DFT results

At the transition-state theory on rev-vdW-DF2//r2SCAN+rVV10 level, TiCl4 adsorbed on a full inhibitor layer of bis(dimethylamino)dimethylsilane (bound by SiMe2(NMe2)2 + H* → SiC4H12N* + C2H7N; 2.1 per nm²), less one molecule per cell, on a-SiO2 with an OH site density of 4.1 sites/nm² (1.45 nm² supercell, gas pressure 10 Pa) (remark: not checked against measurements; one patch of a glass that a learned potential made; the reference layer relaxed to a lower form; the slab has a lower form; with estimated vibrations) shows a common logarithm of the fraction of sites occupied by the intact molecule at equilibrium at 250 °C, disregarding reactions of -10.1.
According to transition-state theory on HSE06-D3(BJ)//r2SCAN+rVV10, RuO4 adsorbed on a full inhibitor layer of butanal (bound by butanal → C4H8O*; 0.9 per nm²) on amorphous Si3N4 with 4.3 NH2 and 4.3 NH per nm² (1.16 nm² cell, gas at 10 Pa) (remark: not checked against measurements; one patch of a glass that a learned potential made; the slab has a lower form; with estimated vibrations) has a common logarithm of the fraction of sites occupied by the intact molecule at equilibrium at 250 °C, disregarding reactions of -5.2.
According to transition-state theory on rev-vdW-DF2//r2SCAN+rVV10, (diisopropylamino)silane adsorbed on a full inhibitor layer of butanethiol (bound by BuSH → C4H9* + S* + ½ H2; 2.7 per nm²) on clean W(110) (1.48 nm² supercell, gas pressure 10 Pa) (remark: not checked against measurements; the inhibitors move aside, over an unknown barrier; with estimated vibrations) has a common logarithm of the fraction of sites occupied by the intact molecule at equilibrium at 250 °C, disregarding reactions of -3.0.
According to transition-state theory on optB88-vdW//r2SCAN+rVV10, trimethylaluminium adsorbed on a full inhibitor layer of butanethiol (bound by BuSH → C4H9S* + ½ H2; 5.7 per nm²) on bare Ru(0001) (1.57 nm² cell, gas at 10 Pa) (remark: not checked against measurements; with estimated vibrations) has a common logarithm of the fraction of sites occupied by the intact molecule at equilibrium at 250 °C, disregarding reactions of -7.6.
According to transition-state theory on r2SCAN+rVV10, C6H6 adsorbed on a-Al2O3 with an OH site density of 7.2 sites/nm² (1.11 nm² supercell, gas pressure 10 Pa) (remark: not checked against measurements; includes a surface proton's move; one patch of a glass that a learned potential made; the slab has a lower form) has a common logarithm of the fraction of sites occupied by the intact molecule at equilibrium at 250 °C, disregarding reactions of -5.4.
At the transition-state theory on rev-vdW-DF2//r2SCAN+rVV10 level, bis(ethylcyclopentadienyl)ruthenium adsorbed on a full inhibitor layer of trimethoxy(propyl)silane (bound by Si(nPr)(OMe)3 + H* → SiC5H13O2* + CH4O; 2.5 per nm²) on a-HfO2 with an OH site density of 6.7 sites/nm² (1.19 nm² supercell, gas pressure 10 Pa) (remark: not checked against measurements; one patch of a glass that a learned potential made; with estimated vibrations) shows a common logarithm of the fraction of sites occupied by the intact molecule at equilibrium at 250 °C, disregarding reactions of -9.1.
According to transition-state theory on r2SCAN+rVV10, MoO2Cl2 adsorbed on clean Mo(110) (1.12 nm² supercell, gas pressure 10 Pa) (remark: a structure isn't fully relaxed; the adsorbed molecule has a nearly broken bond) has a common logarithm of the fraction of sites occupied by the intact molecule at equilibrium at 250 °C, disregarding reactions of 0.0.
According to transition-state theory on optB88-vdW//r2SCAN+rVV10, tetrakis(dimethylamido)hafnium adsorbed on a full inhibitor layer of butylphosphonic acid (bound by BuPO3H2 → PC4H10O3* + ½ H2; 5.6 per nm²) on bare TiN(100) (1.78 nm² cell, gas at 10 Pa) (remark: not checked against measurements; its electronic state is in doubt; with estimated vibrations) has a common logarithm of the fraction of sites occupied by the intact molecule at equilibrium at 250 °C, disregarding reactions of -9.0.